Simulation summary

With DFT (LDA), we obtain for hexagonal-diamond Ge (#194) a bulk modulus of 68 GPa. In the lab, Ge (diamond, Fd-3m) shows a bulk modulus of 77.2 GPa (298 K).

Calculations on Hf3Zr2S5Te5 (P3m1) (+0.5% biaxial strain in the (0001) plane) with DFT (LDA) yield a computed band gap of 0.0 eV.